First-principles data

- orthorhombic ordered Ta3Te0.5S1.5 (space group Amm2, no. 38): SevenNet-0 (machine-learned potential) (remark: doubtful: it includes the strain energy of another functional's geometry) Ta3Te2–Ta3S2 mixing energy (I4/mmm endmembers as reference) 6.264 meV per atom